r2SCAN+rVV10 gives rhombohedral SnSi7C3Ge5 in R3m a formation energy per atom of 0.32 eV atom⁻¹. rVV10 predicts that monoclinic CBr3F3Ge in C2/m (under 2 GPa) has a volume of 20.9 Å3/atom. PBEsol predicts that Mg5RhZn in P4/mmm has a lowest optical phonon frequency at Γ (imaginary shown as negative) of 90.63 cm⁻¹. RPA@r2SCAN predicts that cubic V6MnCo in Pm-3 has a formation energy per atom of -0.14 eV atom⁻¹. RPA@r2SCAN gives CrB-type YGe in Cmcm a formation energy per atom of -0.97 eV atom⁻¹. SCAN0 predicts that tetragonal AgAlGeS4 in I-4 (-2% strain applied along the [001] axis) has a calculated E_g of 4.14 eV. r2SCAN+rVV10 predicts that orthorhombic TiNi5 in Cmmm (ε_biax = +1.5% in the (001) plane) has a volume of 11.1 Å3/atom. PBEsol gives cubic K2VBr6 in Fm-3m ((111)-layered antiferromagnetic order) a crystal density of 3.852 g cm⁻³ and a mean nearest-neighbour distance of 2.714 Å. r²SCAN gives monoclinic Ga5AlP2Sb4 in C2 (ε_biax = -0.8% in the (001) plane) an a-axis lattice constant of 17.49 Å, a b of 5.874 Å, a c of 5.945 Å, a crystal density of 5.028 g cm⁻³, a mean nearest-neighbour distance of 2.467 Å and a minimum first-shell coordination distance d_min of P of 2.385 Å. r²SCAN predicts that HfSeCl2 in R3m has an average electron effective mass of 0.61 m0. r²SCAN predicts that MnIn2SnO6 in R3 (+1.5% biaxial strain in the (10-10) plane) has a c of 14.70 Å, a crystal density of 6.569 g cm⁻³, a mean nearest-neighbour distance of 2.096 Å, a minimum first-shell coordination distance d_min of Mn of 2.108 Å, a longest Mn–neighbour distance in the first coordination sphere of 2.377 Å and an out-of-plane strain ε_⊥ for the (10-10) orientation of -1.348 %. RPA@r2SCAN predicts that hexagonal SrIr3Al2 in P6/mmm has a formation energy per atom of -0.63 eV atom⁻¹. N12 gives monoclinic NbP2 in C2/m ((001)-plane biaxial strain: +3%, cell clamped out of plane) a calculated E_g of 0.00 eV. MS2 predicts that tetragonal HfTiO4 in P-421m has a calculated E_g of 2.68 eV. Experimentally, HfTiO4 (orthorhombic, Pbcn) has an optical gap of 3.42 eV (nanostructure, nanocrystalline sputtered film, allowed indirect transition, optical transmission). PET-MAD-S 1.6 (machine-learned potential) gives rhombohedral Hf2Ti2NbN5 in R-3m a volume of 10.7 Å3/atom. HSE06 predicts that monoclinic CdSbS2Cl in C2/m has a Debye temperature Θ_D from the average sound velocity of 219.8 K. vdW-DF-C09 gives CaCuF6 in R-3 a DOS spin polarization near E_F of 99.53 % and a highest spin moment of any atom of 0.467 μ_B. HSE12 predicts that MgIn2SiN4 in I-42m (+2.4% biaxial strain in the (001) plane, other dimensions held) has a calculated E_g of 2.55 eV. PBEsol predicts that tetragonal CeCoSb2 in P4/nmm (ε_biax = -0.8% in the (110) plane) has a DOS near E_F (about ±0.2 eV) of 0.957 states/eV per atom, a DOS spin polarization near E_F of -5.26 %, a highest spin moment of any atom of 0.990 μ_B, a strain-induced change in total energy of 1.672 meV/atom and an average in-plane stress (σ_xx + σ_yy)/2 (tensile > 0) of -1.484 GPa. HSE06 gives triclinic Mg4ZnSSe4 in P1 a longest S–neighbour distance in the first coordination sphere of 2.463 Å. PET-OMat-S (machine-learned potential) gives monoclinic Sn3GeSi8 in Cm (-2.25% strain applied along the [001] axis) a volume of 25.6 Å3/atom. MACE-MPA-0 (machine-learned potential) predicts that MgHf2N in R-3m (started as C2/m) has an energy difference ΔE with respect to the R-3m phase of 0.00 meV/atom. GFN1-xTB (tight binding) gives monoclinic Al3GaPAs3 in Cm a volume of 22.0 Å3/atom. r2SCAN+D3(BJ) predicts that CH3Cl3Sn in Pnma (at 2 GPa) has a calculated lowest direct band-gap energy E_dir of 4.111 eV.